We ran r2SCAN shifted to the HSE06 gap on Ge2O6SrZn (C2/c, no. 15) and found that its refractive index n at 4° from [100] (λ = 589 nm) is 1.72, its index of refraction for b-polarized light (589 nm) is 1.73 and its n (λ = 589 nm, E nearly ⊥ ab) is 1.76.

We ran r2SCAN+rVV10 shifted to the HSE06 gap on Ag2BaSSe3Sn (P1, no. 1) and found that its RI at 589 nm (vibration direction 50° from b) is 2.71, its refractive index n at 43° from [100] (λ = 589 nm) is 2.99 and its refractive index at 589 nm at 44° to the c axis is 3.02.

We ran r2SCAN+rVV10 shifted to the HSE06 gap on K5Se3 (I4/m) and found that its ordinary refractive index at 589 nm is 1.94 and its refractive index n in the crystallographic c direction at λ = 589 nm is 2.13.

We ran r2SCAN+U+rVV10 shifted to the HSE06 gap on Br4I3SV3 (Cm, no. 8) and found that its index of refraction for b-polarized light (589 nm) is 2.26, its refractive index at 589 nm at 38° to the c axis is 2.20 and its refractive index n at 38° from [100] (λ = 589 nm) is 2.46.

When GeTe4Zn2 (I-42m, no. 121) is calculated with r2SCAN+rVV10 shifted to the HSE06 gap, the ordinary refractive index at 589 nm is 3.97 and the refractive index n in the crystallographic c direction at λ = 589 nm is 3.73.

Experimentally, Ca5Si2O8(SO4) (Pnma) has a refractive index of 1.632 (silicocarnotite type, at 589 nm, least principal value) and a refractive index of 1.637 (ternesite, middle principal value, natural mineral). We ran r2SCAN shifted to the HSE06 gap on Ca5Si2O8(SO4) (Pnma) and found that its refractive index along the a axis at 589 nm is 1.67, its index of refraction for b-polarized light (589 nm) is 1.67 and its refractive index n in the crystallographic c direction at λ = 589 nm is 1.66.

We ran r2SCAN shifted to the HSE06 gap on AlB2GaO6 (R-3, no. 148) and found that its ordinary refractive index at 589 nm is 1.79 and its refractive index n in the crystallographic c direction at λ = 589 nm is 1.72.

When Ba3GdInS6 (barium gadolinium indium sulfide) (R-3c, no. 167) is calculated with r2SCAN+rVV10 shifted to the HSE06 gap, the ordinary refractive index at 589 nm is 2.42 and the refractive index n in the crystallographic c direction at λ = 589 nm is 2.53.